Calculated properties

Within HSE06 on r²SCAN geometries, an O atom (bonded to 2 In, 1 Ga and 1 Zn; 3.95 Å from the defect) at an O vacancy holding one H (charge -1; as H on metal; the missing O was bonded to 4 In; nearest metals In at 1.9 Å, In at 2.0 Å, In at 2.5 Å, In at 2.7 Å and Ga at 3.6 Å) in underdense amorphous InGaZnO4 of density 5.53 g/cm³ (remark: such values missed their lab check; a learned potential made the glass; metals trap two of the electrons, and in HSE06 such forms are almost never as stable as charge +1; includes a lasting rearrangement of the glass; the sign means little, as η is near 1) is found to have a NQCC C_Q for ¹⁷O of 2.69 MHz.